Relaxed structures from a DFT study of pyridine adsorbed on GaAs(100)-(2×2), ending in As-S pairs

They can include metastable forms and reference structures, such as a clean host or a free molecule. Learned potentials proposed many of the starting structures, and made any amorphous part.

A slab (As36C5Ga32H9NS4), relaxed in r2SCAN+rVV10 with the first 36 atoms held:
87
Lattice="11.2952 0 0 0 11.2952 0 0 0 34" pbc="T T F"
H 3.928 4 5
H 10.191 4.471 5
H 9.575 9.648 5
H 4.544 10.119 5
As 6.583 0.917 6.046
As 1.889 1.906 6.046
As 0.935 6.565 6.046
As 7.536 7.554 6.046
As 3.643 3.648 6.442
As 10.476 4.823 6.442
As 9.291 9.296 6.442
As 4.828 10.471 6.442
Ga 2.82 0.202 7.57
Ga 5.652 2.622 7.57
Ga 0.201 2.829 7.589
Ga 2.623 5.642 7.589
Ga 8.467 5.849 7.57
Ga 0.004 8.27 7.57
Ga 5.848 8.477 7.589
Ga 8.271 11.29 7.589
As 9.883 1.412 8.9
As 7.059 4.236 8.859
As 4.236 7.059 8.9
As 1.412 9.883 8.859
As 4.236 1.412 9.121
As 9.883 7.059 9.121
As 1.412 4.236 9.159
As 7.059 9.883 9.159
Ga 0 0 10.432
Ga 5.648 0 10.432
Ga 2.824 2.824 10.432
Ga 8.471 2.824 10.432
Ga 0 5.648 10.432
Ga 5.648 5.648 10.432
Ga 2.824 8.471 10.432
Ga 8.471 8.471 10.432
As 1.456 1.36 11.841
As 7.018 1.456 11.847
As 4.303 4.186 11.839
As 9.816 4.295 11.844
As 7.103 7.008 11.847
As 1.377 7.109 11.847
As 9.941 9.825 11.839
As 4.172 9.939 11.849
Ga 11.272 2.824 13.081
Ga 2.876 5.668 13.1
Ga 5.628 8.468 13.098
Ga 8.476 11.268 13.098
Ga 5.66 2.835 13.41
Ga 8.455 5.638 13.426
Ga 0.016 8.486 13.409
Ga 2.803 11.29 13.427
As 9.877 1.401 14.409
As 1.424 4.243 14.374
As 7.034 9.88 14.436
As 4.243 7.085 14.471
As 4.238 1.429 14.89
As 7.054 4.229 14.933
As 9.89 7.066 14.896
As 1.395 9.881 14.926
Ga 8.571 2.574 16.048
Ga 2.597 2.943 16.03
Ga 0.251 5.548 16.021
Ga 11.18 0.229 16.056
Ga 5.553 5.876 16.092
Ga 2.973 8.333 16.114
Ga 8.244 8.571 16.064
Ga 5.787 11.148 16.09
S 10.451 3.679 17.151
S 3.678 4.792 17.233
S 9.321 10.436 17.233
S 4.661 9.469 17.259
As 0.795 2.045 17.546
As 7.654 0.782 17.559
As 2.031 6.454 17.557
As 6.586 7.552 17.67
N 8.058 6.109 18.505
H 6.647 4.605 18.6
H 9.541 7.545 18.551
C 9.229 6.585 18.95
C 7.608 4.939 18.978
C 8.309 4.209 19.921
C 9.986 5.912 19.892
H 10.932 6.328 20.212
H 7.913 3.262 20.265
C 9.515 4.706 20.394
H 10.088 4.155 21.128

A slab (As36C5Ga32H9NS4), relaxed in r2SCAN+rVV10 with the first 36 atoms held:
87
Lattice="11.2952 0 0 0 11.2952 0 0 0 34" pbc="T T F"
H 3.928 4 5
H 10.191 4.471 5
H 9.575 9.648 5
H 4.544 10.119 5
As 6.583 0.917 6.046
As 1.889 1.906 6.046
As 0.935 6.565 6.046
As 7.536 7.554 6.046
As 3.643 3.648 6.442
As 10.476 4.823 6.442
As 9.291 9.296 6.442
As 4.828 10.471 6.442
Ga 2.82 0.202 7.57
Ga 5.652 2.622 7.57
Ga 0.201 2.829 7.589
Ga 2.623 5.642 7.589
Ga 8.467 5.849 7.57
Ga 0.004 8.27 7.57
Ga 5.848 8.477 7.589
Ga 8.271 11.29 7.589
As 9.883 1.412 8.9
As 7.059 4.236 8.859
As 4.236 7.059 8.9
As 1.412 9.883 8.859
As 4.236 1.412 9.121
As 9.883 7.059 9.121
As 1.412 4.236 9.159
As 7.059 9.883 9.159
Ga 0 0 10.432
Ga 5.648 0 10.432
Ga 2.824 2.824 10.432
Ga 8.471 2.824 10.432
Ga 0 5.648 10.432
Ga 5.648 5.648 10.432
Ga 2.824 8.471 10.432
Ga 8.471 8.471 10.432
As 1.446 1.363 11.847
As 7.016 1.463 11.846
As 4.303 4.177 11.843
As 9.816 4.286 11.839
As 7.101 7.015 11.847
As 1.368 7.112 11.841
As 9.946 9.828 11.849
As 4.177 9.942 11.838
Ga 8.49 0.003 13.098
Ga 11.241 2.802 13.1
Ga 2.845 5.647 13.081
Ga 5.642 8.497 13.097
Ga 5.663 2.833 13.425
Ga 8.458 5.636 13.41
Ga 0.02 8.477 13.427
Ga 2.807 11.28 13.408
As 1.398 4.227 14.374
As 4.24 7.07 14.408
As 7.085 9.884 14.434
As 9.872 1.387 14.472
As 4.228 1.405 14.895
As 7.063 4.242 14.933
As 9.88 7.042 14.891
As 1.427 9.886 14.926
Ga 2.571 2.922 16.02
Ga 0.225 5.527 16.03
Ga 5.546 5.897 16.047
Ga 11.144 0.138 16.113
Ga 8.562 2.596 16.096
Ga 2.937 8.242 16.055
Ga 8.331 8.618 16.09
Ga 5.874 11.192 16.06
S 3.666 4.793 17.149
S 10.439 3.679 17.234
S 4.796 9.329 17.23
S 9.456 10.299 17.259
As 2.027 6.425 17.545
As 0.79 2.017 17.555
As 6.463 7.688 17.559
As 7.526 0.916 17.67
H 4.56 0.891 18.505
N 6.032 2.34 18.502
H 7.428 3.854 18.641
C 4.857 1.849 18.921
C 6.464 3.507 18.999
C 4.078 2.502 19.859
C 5.74 4.218 19.94
H 3.131 2.073 20.157
H 6.122 5.163 20.304
C 4.53 3.704 20.385
H 3.94 4.24 21.117

A slab (As36C5Ga32H9NS4), relaxed in r2SCAN+rVV10 with the first 36 atoms held:
87
Lattice="11.2952 0 0 0 11.2952 0 0 0 34" pbc="T T F"
H 3.928 4 5
H 10.191 4.471 5
H 9.575 9.648 5
H 4.544 10.119 5
As 6.583 0.917 6.046
As 1.889 1.906 6.046
As 0.935 6.565 6.046
As 7.536 7.554 6.046
As 3.643 3.648 6.442
As 10.476 4.823 6.442
As 9.291 9.296 6.442
As 4.828 10.471 6.442
Ga 2.82 0.202 7.57
Ga 5.652 2.622 7.57
Ga 0.201 2.829 7.589
Ga 2.623 5.642 7.589
Ga 8.467 5.849 7.57
Ga 0.004 8.27 7.57
Ga 5.848 8.477 7.589
Ga 8.271 11.29 7.589
As 9.883 1.412 8.9
As 7.059 4.236 8.859
As 4.236 7.059 8.9
As 1.412 9.883 8.859
As 4.236 1.412 9.121
As 9.883 7.059 9.121
As 1.412 4.236 9.159
As 7.059 9.883 9.159
Ga 0 0 10.432
Ga 5.648 0 10.432
Ga 2.824 2.824 10.432
Ga 8.471 2.824 10.432
Ga 0 5.648 10.432
Ga 5.648 5.648 10.432
Ga 2.824 8.471 10.432
Ga 8.471 8.471 10.432
As 1.457 1.361 11.838
As 7.011 1.469 11.844
As 4.293 4.188 11.841
As 9.809 4.299 11.838
As 7.092 7.018 11.842
As 9.946 9.824 11.836
As 1.381 7.106 11.856
As 4.178 9.925 11.856
Ga 11.265 2.824 13.067
Ga 2.888 5.679 13.124
Ga 5.593 8.429 13.132
Ga 8.486 11.289 13.073
Ga 5.664 2.859 13.417
Ga 8.431 5.639 13.412
Ga 0.01 8.48 13.413
Ga 2.811 11.286 13.412
As 9.892 1.395 14.407
As 1.399 4.251 14.364
As 7.042 9.888 14.383
As 4.353 6.939 14.539
As 4.229 1.438 14.895
As 7.059 4.244 14.943
As 9.847 7.072 14.894
As 1.42 9.873 14.916
Ga 8.582 2.588 16.029
Ga 2.552 2.944 16.022
Ga 0.2 5.545 16.006
Ga 2.95 8.218 16.008
Ga 5.873 11.209 16.031
Ga 11.187 0.212 16.05
Ga 8.215 8.612 16.058
Ga 5.622 5.755 16.411
S 10.448 3.671 17.186
S 4.734 9.41 17.195
S 9.346 10.424 17.212
S 3.525 4.803 17.267
As 0.789 2.022 17.546
As 1.938 6.494 17.539
As 7.698 0.781 17.555
As 6.404 7.842 17.65
H 8.211 5.855 18.075
N 6.59 4.59 18.246
H 5.089 3.208 18.545
C 7.755 5.076 18.682
C 6.029 3.584 18.929
C 8.384 4.615 19.827
C 6.596 3.054 20.077
H 9.331 5.043 20.127
C 7.788 3.59 20.544
H 6.107 2.233 20.584
H 8.255 3.2 21.44
